Calculated properties

Calculations on gaseous Zn(NHtBu)⁺ (singlet, cation of: (tert-butylamido)zinc) with ωB97X-D3(BJ) (remark: the ion is at best metastable) yield a Zn-N distance of 1.845 Å.

With LAK on r2SCAN geometries, we obtain for an O atom (bonded to 2 Ga and 1 Zn; 3.73 Å from the defect) at interstitial H (charge -1; as a hydroxyl; nearest metals Ga at 2.5 Å, Ga at 2.5 Å, Zn at 2.6 Å, Zn at 2.7 Å and Ga at 3.1 Å) in amorphous Ga-Zn-O with Ga:Zn = 2:1 (remark: such values missed their lab check; a learned potential made the glass; metals trap two of the electrons, and in HSE06 such forms are almost never as stable as charge +1; includes a lasting rearrangement of the glass) a quadrupole coupling C_Q of ¹⁷O of 4.24 MHz.

With LDA on r2SCAN+rVV10 geometries, we obtain for a freestanding Hf0.5Zr0.5O2 membrane with (100) faces and 6 cation layers, derived from the polar oIII polymorph (Pca2_1) (slab with 2 additional O per side in a 26 Å² cell forming surface peroxide, c as the polar axis, Hf planes alternating with Zr planes) (remark: not checked against measurements) a surface energy (mean of both faces, relative to the crystal and free O2 at 0 K) of 1.74 J/m2, an energy relative to the bulk monoclinic (P21/c) phase and free O2 at 0 K of 503.7 meV per cation, an energy of the crystal that it was cut from relative to the bulk monoclinic (P21/c) phase of 43.3 meV per cation, an energy change from the bare film (per O added as a peroxide, taking up O2, negative if favorable) of -0.069 eV and a vacuum level at the polarization's positive face minus that at its negative face of -0.14 eV.

Calculations on the reaction O-H* + AlMe2(OiPr) → O-AlMe2* + iPrOH (AlMe2(OiPr) = isopropoxodimethylaluminium) on amorphous SiO2 with 4.1 OH per nm² (1.45 nm² cell, gas at 10 Pa) with transition-state theory on r2SCAN+rVV10 (remark: this method missed its lab check on sticking probabilities; an upper limit; no saddle was found; one patch of a glass that a learned potential made; the slab has a lower form) yield a log10 of the net rate per site in s⁻¹, ignoring competing reactions (150 °C) of 4.4, a log10 of the net rate per site in s⁻¹, ignoring competing reactions (250 °C) of 4.3, a log10 of the net rate per site in s⁻¹, ignoring competing reactions (350 °C) of 4.3 and a log10 of the net rate per site in s⁻¹, ignoring competing reactions (450 °C) of 4.3.

With transition-state theory on rev-vdW-DF2//r2SCAN+rVV10, we obtain for tricarbonyl(trimethylenemethane)ruthenium adsorbed on a full inhibitor layer of butanethiol (bound by BuSH + OH* → C4H9S* + H2O; 3.1 per nm²), less one molecule per cell, on a-Ta2O5 with a surface OH coverage of 4.7 per nm² (1.27 nm² supercell, gas pressure 10 Pa) (remark: not checked against measurements; one patch of a glass that a learned potential made; the slab has a lower form; with estimated vibrations) a log10 of the equilibrium fractional coverage by the intact molecule, ignoring reactions (250 °C) of -5.8.

With LAK on r2SCAN geometries, we obtain for a Zn atom (bonded to 4 O; 2.46 Å from the defect) at interstitial H (charge -1; as a hydroxyl; nearest metals Zn at 2.5 Å, Zn at 2.5 Å, Zn at 2.5 Å, Ga at 3.2 Å and Ga at 3.2 Å) in amorphous mixed oxide of indium, gallium and zinc in the atomic proportions 1:2:1 (remark: such values missed their lab check; a learned potential made the glass; metals trap two of the electrons, and in HSE06 such forms are almost never as stable as charge +1; includes a lasting rearrangement of the glass) a quadrupole coupling C_Q of ⁶⁷Zn of 26.1 MHz.

Calculations on HCOOH on m-HfO2(-111) bearing 2.3 singly coordinated OH, 2.3 bridging OH and 2.3 molecular H2O per nm² (not dissociated, surface concentration 0.76E14 cm-2) with r2SCAN+rVV10 (remark: not checked against measurements; at best metastable, as a reacted form is lower in r2SCAN+rVV10) yield an adsorption energy (negative if bound) of -1.32 eV.

With HSE06, we obtain for Ag at a substitutional site in Si (charge -2, spin 1/2, about C1 symmetry, nucleus: Si with 4 Si at 2.36 to 2.37 Å, 5.84 Å from the atom with the most spin) (remark: rough, as it's sensitive to the k-mesh; the isotropic part lacks core polarization) a principal ²⁹Si hyperfine value (smallest in size) of -19.7 MHz, a principal ²⁹Si hyperfine value (middle in size) of -21.3 MHz and a principal ²⁹Si hyperfine value (largest in size) of -31.6 MHz.

With RPBE on r2SCAN+rVV10 geometries, we obtain for a shorted SrVO3(001)/BaTiO3(001)/SrVO3(001) MFM stack (tetragonal P4mm ferroelectric, VO2 electrode termination) (thickness 17 cation planes, terminated by BaO, SrVO3 in the cubic perovskite structure strained to match the ferroelectric, abrupt junctions, single-domain state) (remark: the same calculation in HSE06 missed its lab check; carriers spilled into the film in r2SCAN+rVV10, so barriers and fields reflect a pinned band edge, not the interface) an electron barrier (interface that the polarization points away from) of 0.41 eV, an electron barrier (interface that the polarization points toward) of -0.16 eV, a hole barrier (interface that the polarization points away from) of 1.49 eV and a hole barrier (interface that the polarization points toward) of 2.05 eV.

Calculations on rutile TiO2 with 2 Al for Ti and 1 O vacancy in 8 formula units (lowest arrangement found, (101) film strained 50% of the way to the lattice of SnO2, space group P1, the ideal rutile cell's axes) with PBEsol (remark: not checked against measurements) yield a lattice constant a of 4.640 Å, a lattice constant b of 4.659 Å, a lattice constant c of 2.929 Å, a volume per formula unit of 31.62 Å³ and a largest deviation of a cell angle from 90° of 2.1 degrees.

With r²SCAN, we obtain for a Ga atom (bonded to 4 O; 3.05 Å from the defect) at interstitial H (charge -1; as H on metal; nearest metals Ga at 1.7 Å, Ga at 2.2 Å, In at 2.3 Å, In at 2.9 Å and Ga at 3.1 Å) in amorphous In-Ga-O with In:Ga = 1:1 (remark: such values missed their lab check; a learned potential made the glass; usually not the lowest form at this charge; includes a lasting rearrangement of the glass) a quadrupole coupling C_Q of ⁷¹Ga of 12.2 MHz and a field-gradient asymmetry η of 0.75.

Calculations on an O atom (bonded to 1 In and 3 Zn; 3.93 Å from the defect) at interstitial H (charge -1; as a hydroxyl; nearest metals Ga at 2.2 Å, Zn at 2.2 Å, Ga at 2.5 Å, Zn at 2.6 Å and In at 3.1 Å) in amorphous mixed oxide of indium, gallium and zinc in the atomic proportions 4:2:3 with r²SCAN (remark: not checked against measurements; a learned potential made the glass; metals trap two of the electrons, and in HSE06 such forms are almost never as stable as charge +1; includes a lasting rearrangement of the glass; without the cell's charged background, about 0.2 eV higher per unit of positive charge; with the core hole its sign may differ) yield an initial-state O 1s binding-energy shift (relative to its element's mean in the defect-free film) of -0.34 eV and an initial-state O 1s binding-energy shift (relative to the same atom without the defect) of -0.06 eV.

Calculations on Al(N(CH3)2)(C2H5) adsorbed on Al-terminated Al3Ti(110) with RPBE//rev-vdW-DF2 (remark: the same calculation in rev-vdW-DF2 missed its lab check) yield a formation energy (against Al(s), CH4(g), NH3(g) and H2(g)) of 2.86 eV.

With PBEsol, we obtain for Pt_4 cluster on the clean MgO(100) surface (best structure from the search, no reaction with the substrate) (remark: the same calculation in r2SCAN+rVV10 missed its lab check; the program warned about an electronic state) a binding energy per atom against free atoms (positive if bound) of 4.18 eV.

Calculations on the CH3C(CH2)NCHC* → CH2C(CH2)NCHC* + H* step on the Ni-terminated δ-Ni2Si(100) slab (axes b < a < c) with optB88-vdW//rev-vdW-DF2 (remark: not checked against measurements; the surface itself rearranges) yield a reaction energy (each species adsorbed separately) of 0.41 eV.

With HSE06 on r2SCAN geometries, we obtain for an O atom (bonded to 4 Zn; 3.86 Å from the defect) at interstitial H (charge -1; as a hydroxyl; nearest metals Zn at 2.4 Å, In at 2.5 Å, Zn at 2.7 Å, Zn at 2.7 Å and In at 2.9 Å) in amorphous In-Ga-Zn oxide (In:Ga:Zn = 2:1:2) (remark: such values missed their lab check; a learned potential made the glass; metals trap two of the electrons, and in HSE06 such forms are almost never as stable as charge +1; includes a lasting rearrangement of the glass) a quadrupole coupling C_Q of ¹⁷O of 3.09 MHz.

Calculations on an Al atom (bonded to 4 Cl; one of 2 alike) of gaseous aluminium trichloride dimer (Al2Cl6) (single molecule in vacuum) with PBEsol ΔSCF on r2SCAN+rVV10 geometries (remark: its lab check passed, but lacked some of these elements; its calibration, in a metal, may not carry over) yield a core-level Al 2p3/2 binding energy (from the vacuum level, calibrated to one measured line) of 82.31 eV.

With rev-vdW-DF2, we obtain for a bilayer of MoSSe (Se-Mo-S from the bottom) on WSe2 in AbA AbA stacking (stacking notation starts at the bottom, capitals mark anions, common in-plane lattice imposed on the layers) (remark: not checked against measurements) an electrostatic potential step (vacuum above minus below) of -749.1 mV.

Calculations on an O atom (bonded to 1 In and 3 Zn at 2.01 to 2.19 Å) in amorphous InGaZnO4 generated with a cooling rate of 270 K/ps (quenched, defect-free, sample ID 5) with r2SCAN with semicore states (remark: such values missed their lab check; a learned potential made the glass) yield a quadrupole coupling C_Q of ¹⁷O of -2.15 MHz.

With HSE06-D3(BJ)//r2SCAN+rVV10, we obtain for the ligand transfer F* + TiCl4 → Cl* + TiFCl3, which hands Cl to a top Al atom (originally bonded to 3 O and 3 F) on fluorine-passivated α-Al2O3(0001) with 15.3 fluorine atoms per nm² (in-plane supercell area: 1.37 nm2) (remark: r2SCAN+rVV10 missed its lab check on barriers; a surface atom is also pulled from its site) an activation barrier (from the adsorbed state) of 2.55 eV, a transition-state energy (relative to the separated reactants) of 2.06 eV and a reverse barrier (from the adsorbed products) of 0.70 eV.

With transition-state theory on rev-vdW-DF2//r2SCAN+rVV10, we obtain for tricarbonyl(trimethylenemethane)ruthenium adsorbed on a full inhibitor layer of acetylacetone (enol) (bound by Hacac + OH* → C5H7O2* + H2O; 2.0 per nm²), less one molecule per cell, on a-TiO2 with a surface OH coverage of 4.1 per nm² (1.46 nm² periodic slab model) (remark: not checked against measurements; one patch of a glass that a learned potential made; with estimated vibrations) a Arrhenius activation energy of molecular desorption (250 °C) of 0.51 eV, a log10 of the rate constant of molecular desorption in s⁻¹ (150 °C) of 11.5 and a log10 of the rate constant of molecular desorption in s⁻¹ (250 °C) of 12.7.

Calculations on the step (edge ∥ [011]) on the (100) surface (Al termination) of NiAl (Pm-3m, cubic) (unreconstructed, one layer high, from the vicinal (6 -1 1) surface with terraces 12.2 Å wide, third lowest-energy edge termination in PBEsol at midway chemical potentials, whose least coordinated atom is Al with 4 neighbours, with 1 more Al atom per period than the crystal and its terraces would have) with LDA on rescaled PBEsol geometries (remark: the same calculation in r2SCAN+rVV10 missed its lab check) yield a step formation energy per period (chemical potentials midway between the pure elements' limits) of 1277 meV, a step formation energy per length (chemical potentials midway between the pure elements' limits) of 318.3 meV/Å, a step formation energy per period (Ni-rich, at pure Ni's chemical potential) of 1987 meV and a step formation energy per period (Al-rich, at pure Al's chemical potential) of 568 meV.

With HSE06, we obtain for an O vacancy with added NH near the interface of amorphous HfO2 on amorphous In2O3 (0.0 Å into the amorphous HfO2 from interface 1) (remark: one site in one model; shallow levels aren't counted; the passivant doesn't stay bonded at the defect; includes a wider rearrangement of the stack; its depth differs with its charge) a stable charge with the Fermi level at the VBM of amorphous In2O3 of 4 e and a stable charge with the Fermi level at the CBM of amorphous In2O3 of 0.00 e.

With HSE06, we obtain for Cl replacing C in β-SiC (energetically preferred configuration in each charge state) (remark: not checked against measurements) an isotropic principal value of the elastic dipole (positive if it expands the crystal) (charge +2, Fermi level at the valence band top) of 15.3 eV.